| Crystal | Space group | Case | Theory | Remark | Highest Γ-point phonon frequency [cm^-1] |
|---|---|---|---|---|---|
| AuGePSe | R3m, #160 | - | DFT (r2SCAN) | without LO-TO splitting | 418 |
| RbCdInCl$_{6}$ | P312, #149 | - | DFT (r2SCAN) | without LO-TO splitting | 268 |
| Si$_{2}$Ge$_{3}$C | Imm2, #44 | - | GFN1-xTB (tight binding) | without LO-TO splitting | 497 |
| TaNi$_{2}$Cu | Pmmm, #47 | using the TaPt$_{2}$Cu cell parameters | DFT (r2SCAN) | without LO-TO splitting | 154 |
| P$_{2}$SSe$_{2}$ | C2/m, #12 | - | r²SCAN+D3(BJ) | without LO-TO splitting | 475 |
| Sr2Pd | Fm-3m | - | DFT (r2SCAN) | without LO-TO splitting | 129 |
| Sr2ZrAlO6 | Fm-3m | - | DFT (PBEsol) | without LO-TO splitting | 789 |
| Mg2HgZnS4 | R3m | - | DFT (PBEsol) | without LO-TO splitting | 381 |
| CaCrF$_{6}$ | R$\bar{3}$m, #166 | - | DFT (PBEsol) | without LO-TO splitting | 630 |
| ScAs3Se6 | R3m | - | HSE06+D3(BJ) | without LO-TO splitting | 318 |
| Al$_{3}$GaP$_{2}$As$_{2}$ | Amm2, #38 | under uniaxial strain of -1.6% in the [100] direction | r²SCAN+D3(BJ) | without LO-TO splitting | 433 |
| WCo$_{5}$ | P$\bar{6}$2m, #189 | - | EAM (force field) | without LO-TO splitting | 308 |